PET-OMat-S+D3(BJ) (machine-learned potential) gives AgSbS2 (silver antimony sulfide) (Pnma) ((010) plane strained biaxially by +0.5%) a strain energy of 0.242 meV atom⁻¹ and an average in-plane stress (tensile positive) of 0.351 GPa. GGA-PBEsol gives Ni3Sn (P6_3/mmc) (-1% [0001] uniaxial strain) a strain energy of 1.055 meV atom⁻¹ and a tension-positive uniaxial stress of -2.662 GPa. r²SCAN predicts that MnIr2Al3 (P4/mmm) ((110) plane strained biaxially by -1.2%) (remark: doubtful) has a strain energy of 4.160 meV atom⁻¹ and an average in-plane stress (tensile positive) of -4.212 GPa. GGA-PBEsol gives ZrSiS (zirconium silicon sulfide) (P4/nmm) (-3% biaxial strain parallel to (110), zero out-of-plane strain) a strain energy of 37.72 meV atom⁻¹ and an average in-plane stress (tensile positive) of -13.05 GPa. MACE-MPA-0 (machine-learned potential) gives γ-TiAl (P4/mmm) (-1% uniaxial strain along [001]) a strain energy of 0.488 meV atom⁻¹ and a tension-positive uniaxial stress of -0.961 GPa. PET-OMAD-S+D3(BJ) (machine-learned potential) predicts that InGaS3 (Cmc2_1) (+0.5% [001] uniaxial strain) has a strain energy of 0.186 meV atom⁻¹ and a tension-positive uniaxial stress of 0.558 GPa. r²SCAN+D3(BJ) predicts that WMo2S2Te4 (P3m1) (+1% uniaxial strain along [11-20]) has a strain energy of 1.034 meV atom⁻¹ and a tension-positive uniaxial stress of 1.481 GPa. r²SCAN predicts that CePt4In (F-43m) (-2% biaxial strain in the (001) plane) has a strain energy of 11.22 meV atom⁻¹ and an average in-plane stress (tensile positive) of -5.000 GPa. BLYP gives Mg6Si2NF (Fm-3m) ((111) plane strained biaxially by -1.6%) a strain energy of 3.604 meV atom⁻¹ and an average in-plane stress (tensile positive) of -2.142 GPa. PBEsol+D3(BJ)-ATM gives ordered Ga1.5Al1.5P2N (P3m1) (-3.6% biaxial strain parallel to (11-20), zero out-of-plane strain) a strain energy of 38.81 meV atom⁻¹ and an average in-plane stress (tensile positive) of -11.31 GPa. PET-OMat-S (machine-learned potential) predicts that Ga6AsP5 (C222) (+0.8% uniaxial strain along [010]) has a strain energy of 0.345 meV atom⁻¹ and a tension-positive uniaxial stress of 0.676 GPa. LDA gives NbCo4Pt (F-43m) ((001) plane strained biaxially by -1.5%) a strain energy of 7.756 meV atom⁻¹ and an average in-plane stress (tensile positive) of -7.327 GPa. SevenNet-l3i5 (machine-learned potential) predicts that TaNb6Co6 (R-3m) ((10-10) plane strained biaxially by -1.5%) has a strain energy of 5.357 meV atom⁻¹ and an average in-plane stress (tensile positive) of -4.026 GPa. r²SCAN gives Si5Ge6C (P3m1) (+1.5% [0001] uniaxial strain) a strain energy of 2.654 meV atom⁻¹ and a tension-positive uniaxial stress of 2.863 GPa. PET-OMAD-S (machine-learned potential) predicts that Sr2HgAsSb (Cmc2_1) ((001) plane strained biaxially by -0.5%) has a strain energy of 0.393 meV atom⁻¹ and an average in-plane stress (tensile positive) of -0.422 GPa. SevenNet-l3i5 (machine-learned potential) predicts that 6H-zinc sulfide (P6_3mc) (-3% [11-20] uniaxial strain) has a strain energy of 4.792 meV atom⁻¹ and a tension-positive uniaxial stress of -2.529 GPa. PET-OMat-S (machine-learned potential) predicts that ordered Mg0.25Zn0.75O (Pm) (+0.75% [001] uniaxial strain) has a strain energy of 0.265 meV atom⁻¹ and a tension-positive uniaxial stress of 0.920 GPa. GGA-PBEsol predicts that Cd2Hg2S3Se (Pm) (-1.5% biaxial strain in the (010) plane) has a strain energy of 3.089 meV atom⁻¹ and an average in-plane stress (tensile positive) of -1.216 GPa. PET-OMat-S (machine-learned potential) predicts that NbV2W9 (Immm) (+5.4% shear deformation between [010] and [001]) has a strain energy of 13.94 meV atom⁻¹ and a shearing stress (τ) of 5.370 GPa. EAM (force field) predicts that WPt4 (I4/m) (+1.2% biaxial strain in the (110) plane) has a strain energy of 2.096 meV atom⁻¹ and an average in-plane stress (tensile positive) of 1.720 GPa. GGA-PBEsol predicts that ordered Mg0.2Hg0.8S0.4Se0.6 (R3m) ((0001) plane strained biaxially by -0.75%) has a strain energy of 0.868 meV atom⁻¹ and an average in-plane stress (tensile positive) of -0.661 GPa. r²SCAN+D3(BJ) predicts that SnSe2 (tin diselenide) (R-3m) (+1% [11-20] uniaxial strain) has a strain energy of 0.787 meV atom⁻¹ and a tension-positive uniaxial stress of 0.956 GPa. BEEF-vdW gives CdZn3SnO6 (R3m) (+4.5% shear strain between [1-100] and [0001]) a strain energy of 2.730 meV atom⁻¹ and a shearing stress (τ) of 1.478 GPa. GGA-PBEsol predicts that Cu2SiSe3 (Cc) ((010) plane strained biaxially by +0.75%) has a strain energy of 0.861 meV atom⁻¹ and an average in-plane stress (tensile positive) of 0.952 GPa.